* F-terminated m-ZrO$_{2}$(-111) (18.0 F nm⁻²), reaction Zr* + NH3(g) → Zr(NH3)* at a top Zr atom (originally bonded to 6 F; already out on the surface, 6.4 Å from its lattice site), reconstructed surface, 1.33 nm² cell: r2SCAN+rVV10 (remark: not checked against measurements; includes a rearrangement of the surface; the surface has many rebuilt forms, and lower ones may exist; the surface is metastable, as it has a lower form) reaction energy of the ligand's uptake -1.46 eV
* clean m-HfO$_{2}$(001), C atom (bonded to H and 2 C) of intact adsorbed hexafluoroacetylacetone (enol), θ = 0.95 nm⁻²: HSE06 ΔSCF on r2SCAN+rVV10 geometries (remark: its lab check passed, but had no case like this; the surface is metastable, as it has a lower form; at best metastable, as a reacted form is lower; a bond of the surface opens) core-level C 1s binding energy (from the vacuum level of the adsorbate-free surface, calibrated to one measured line) 290.48 eV
* Ru(0001) covered by a quarter monolayer of hcp-hollow O in a (2×2) structure, band of the symmetric N-C stretch of CH3 bonded to N (one mode per cell) at the reacting site after the step SiMe3(NMe2) → SiMe3* + NMe2*, cell area 1.0 nm²: GGA-PBEsol (remark: such values missed their lab check in r2SCAN+rVV10; the product may have lower forms) harmonic wavenumber 916 cm-1
* reaction HI* → H* + I* on Rh(111) precovered with 1.9 (EtCp) per nm², surface cell area 1.57 nm²: harmonic transition-state theory on r2SCAN+rVV10//rev-vdW-DF2 (remark: the same calculation in rev-vdW-DF2 missed its lab check on clean surfaces' barriers; any barrier to entering the layer is left out; the saddle is mainly another motion than the bond's breaking; the slab's lower magnetic state isn't used) log10 of the reaction probability per collision from the gas (300 °C, if the layer doesn't block it) 0.0
* substitutional F at the O site in amorphous InGaZnO$_{4}$, O site originally coordinated by Ga (1.82 Å), Zn (2.01 Å) and In (2.11 Å): DD-PBE0 (remark: a learned potential made the glass; not checked against measurements; one site in one model; includes a lasting rearrangement of the glass) Fermi level, counted upwards from the conduction band minimum, at which the ion takes two electrons and parts into a neutral O vacancy and a distant ion (charge +1) -0.07 eV
* α-Al$_{2}$O$_{3}$ in #167, Tc on the Al site, charge +3, spin 1/2, about C1 symmetry, nucleus: O with 1 Tc at 1.84 Å and 3 Al at 1.93 to 2.16 Å, 1.84 Å from the atom with the most spin: r2SCAN on HSE06 geometries quadrupole coupling eQVzz/h of ¹⁷O -2.71 MHz, net spin on the atom (in its Voronoi cell) 0.070 electrons
* gaseous CoH(cod), name: (1,5-cyclooctadiene)hydridocobalt: binary-encounter-Bethe (BEB) theory on Hartree-Fock orbitals with an ωB97M-V threshold (remark: not checked against measurements; a ground state's spin is unsure) total electron-impact ionization cross section at 8 eV 0.204 Å², total electron-impact ionization cross section at 10 eV 0.707 Å², total electron-impact ionization cross section at 12 eV 1.64 Å², total electron-impact ionization cross section at 15 eV 3.65 Å², total electron-impact ionization cross section at 20 eV 7.82 Å², total electron-impact ionization cross section at 30 eV 14.4 Å²
* α-cristobalite SiO$_{2}$(101) with a single-silanol density of 4.9 nm⁻², band of the Si-O stretch of OH bonded to Si (mixed with the motion of the slab's own bonds; 4 modes per cell) at the reacting site after the step O-HfCl3* + glycol → O-HfCl2(OCH2CH2OH)* + HCl (earlier: HfCl4 binds at O-H and loses Cl as HCl), cell area 1.6 nm²: GGA-PBEsol (remark: not checked against measurements; another conformer than in r2SCAN+rVV10; the product may have lower forms) infrared intensity (per cell, field normal to the surface) 63 km/mol
* WCl$_{5}$ on hydroxylated bixbyite In$_{2}$O$_{3}$(111) with 3.4 bridging OH per nm², undissociated, 0.56 molecules/nm²: HSE06-D3//r2SCAN+rVV10 (remark: not checked against measurements; the gap nearly closes, so it's sensitive to the cell and method; a bond of the surface opens) adsorption energy (negative if bound) -4.12 eV
* diamond cubic Si in Fd-3m, As on Si's site next to interstitial Cl, net spin 0 μB at charge +2 and 1 μB at charge +1: HSE06 (remark: one charge is never the lowest (negative U); the pair isn't bound at some charges; such barriers missed their lab check, and real ones can be far lower) Marcus capture barrier (electron capture at charge +2) 0.12 eV, Marcus capture barrier (hole capture at charge +1) 0.17 eV
* amorphous Si$_{42}$C$_{10}$O$_{64}$ cell representing H-free SiOC with 9 at.% C, reaction Si-C + H2S → Si-SH + H-C of one molecule with one Si-C bond, at one 1.97 Å Si–C bond picked for a low product, with the attacked Si bonded to 3 O and 1 C, and the leaving C to 4 Si at 100°, 110° and 111° to the bond: rev-vdW-DF2 on r2SCAN+rVV10 geometries (remark: barely checked against measurements; the glass is a bond-switching model; probably about 0.2 eV too low, to judge by coupled cluster on molecules; the highest of 2 saddles) transition-state energy (relative to the free gas and the empty glass) 1.73 eV, activation barrier (from the molecule's lowest state beside the bond) 2.17 eV
* bare Mo(110) slab, C atom (bonded to H and 2 C, and to 3 Mo of the surface) of intact adsorbed MgCp2, θ = 0.89 nm⁻²: RPBE ΔSCF on r2SCAN+rVV10 geometries (remark: not checked against measurements; partly dissociated, with a bond stretched by over 18%) core-level C 1s binding-energy shift (relative to C bonded to H, 2 C and Mg in gaseous MgCp2, after adding the adsorbate-free surface's work function) -0.49 eV
* hydrogen loss from adsorbed CH$_{3}$CH$_{2}$CH$_{2}$ (CH$_{3}$CH$_{2}$CH$_{2}$* → CH$_{3}$CH$_{2}$CH* + H*) on the Mo/Si-terminated (110) slab of tetragonal MoSi$_{2}$: harmonic transition-state theory on rev-vdW-DF2 (remark: this method missed its lab check on barriers) log10 of the forward rate constant in s⁻¹ (200 °C) 8.4, log10 of the forward rate constant in s⁻¹ (300 °C) 9.2, log10 of the forward rate constant in s⁻¹ (400 °C) 9.9, log10 of the backward rate constant in s⁻¹ (300 °C, per site at unit coverages) 6.8
* the aqueous cleavage of the Sn-N bond of Sn(OH)3-NHSn(OH)3 (a cluster model of the oxidised surface of a nitride of Sn) by water, 3 further explicit waters, in pure water, hydrolysis: PBE0-D3(BJ)/SMD//B3LYP-D4 (remark: this method missed its lab check; the change with temperature is unreliable; the metal has fewer neighbors than in many solids, so may react far more easily than its film; the metal may hold too few waters; ωB97M-V's barriers on metals are below measured ones; forms with a further bridge, which can be much lower, were left out) log10 of the Eyring rate per bond in s⁻¹ (80 °C, in pure water) 3.5, log10 of the Eyring rate per bond in s⁻¹ (160 °C, in pure water) 5.0
* Wulff shape of antipolar orthorhombic (Pbca) ZrO2, long axis a, with water at a chemical potential of -1.0 eV from a free molecule's energy at 0 K, built from the faces (001), (010), (011), (100), (201), (210), (211): r2SCAN+rVV10 (remark: not checked against measurements) area share of the (211) faces 28 %, area share of the (100) faces 8 %, area share of the (010) faces 7 %, area share of the (011) faces 10 %, area share of the (201) faces 8 %
* single Ir atom adsorbed at the B step edge (triangular microfacet) of Hf(0001): transition-state theory on RPBE with PBEsol's prefactor (remark: the same calculation in r2SCAN+rVV10 missed its lab check on barriers; the adatom is metastable, as it's lower once it enters or rearranges the surface; the program warned about an electronic state; the prefactor is assumed, and may be tenfold off) rate per path of descending the step by exchange (25 °C) 2.1 s⁻¹, rate per path of descending the step by exchange (100 °C) 560 s⁻¹, rate per path of descending the step by exchange (250 °C) 330000 s⁻¹, rate per path of descending the step by exchange (400 °C) 1.1e+07 s⁻¹
* SiH* → H* + Si* on Ir(100): harmonic transition-state theory on rev-vdW-DF2 (remark: this method missed its lab check on barriers) log10 of the forward rate constant in s⁻¹ (200 °C) 5.0, log10 of the forward rate constant in s⁻¹ (300 °C) 6.4, log10 of the forward rate constant in s⁻¹ (400 °C) 7.4, log10 of the backward rate constant in s⁻¹ (300 °C, per site at unit coverages) 4.9
* Ni2Al3 in P-3m1, free-standing 0.85 nm diameter [2-1-10] nanowire, 17 atoms per repeat, as Al10Ni7, 300 K, current along the wire: r²SCAN (remark: not checked against measurements) ballistic conductance (Fermi level shifted by -0.2 eV) 3.63 G₀, ballistic conductance (Fermi level shifted by -0.1 eV) 3.34 G₀, ballistic conductance (Fermi level shifted by +0.1 eV) 3.63 G₀, ballistic conductance (Fermi level shifted by +0.2 eV) 4.49 G₀
* beta-Ga2O3 in C2/m, In on Ga's site next to S on O's site, charge +1, spin 1/2, on the O site with 3 Ga at a mean 1.91 Å and the Ga site with 6 O at a mean 2.00 Å, about C1 symmetry, nucleus: Ga with 4 O at 1.81 to 1.89 Å, 2.88 Å from the atom with the most spin: r2SCAN on HSE06 geometries (remark: this charge is never the stable one; the isotropic part lacks core polarization; in a test radical the isotropic part was over 25% off the all-electron value) isotropic ⁶⁹Ga hyperfine coupling a -42.2 MHz, axial ⁶⁹Ga hyperfine coupling b (A∥ = a + 2b) -1.25 MHz
* tetragonal (P42/nmc) HfO2 with Sr on 6.25% of the cation sites and W on 6.25% of the cation sites, stress-free, one quasi-random Hf28Sr2W2O64 cell: r2SCAN+rVV10 (remark: the tetragonal cell is distorted, and is tetragonal only on average) volume per cation site 33.74 Å³
* amorphous ternary oxide containing indium and gallium in a mole ratio of 1 to 2, Ga atom (neighbours O at 1.79, 1.86, 1.87 and 1.91 Å; nearest metal Ga at 3.20 Å; 2.1 Å from the defect) at an O vacancy (charge +2; the missing O was bonded to 3 Ga; nearest metals Ga at 1.9 Å, Ga at 2.1 Å, Ga at 2.4 Å, Ga at 3.1 Å and In at 3.3 Å): r²SCAN (remark: such values missed their lab check; a learned potential made the glass) quadrupole coupling C_Q of ⁷¹Ga -15.4 MHz, field-gradient asymmetry η 0.31
* gas-phase dissociative ionization e⁻ + La(NH2)(OiPr)2 → La(OiPr)2⁺ + NH2 + 2 e⁻: r2SCAN-D4//ωB97X-D3(BJ) (remark: not checked against measurements) thermochemical threshold energy at 0 K 8.30 eV
* wurtzite AlN in P63mc, Zn on Al's site next to a vacancy of Al, charge -1, spin 3/2, about Cs symmetry, nucleus: Al with 4 N at 1.84 to 1.89 Å, 1.84 Å from the atom with the most spin, mean of 2 alike: r2SCAN on HSE06 geometries (remark: the isotropic part lacks core polarization) isotropic ²⁷Al hyperfine coupling a -9.53 MHz, axial ²⁷Al hyperfine coupling b (A∥ = a + 2b) 0.42 MHz
* wurtzite GaN in #186, As on the N site neighboring P on the N site, charge +1, spin 1/2, about C1 symmetry, nucleus: Ga with 2 N at 1.87 Å, 1 P at 2.23 Å and 1 As at 2.30 Å, 2.3 Å from the atom with the most spin: PBEsol on HSE06 geometries net spin on the atom (in its Voronoi cell) 0.051 electrons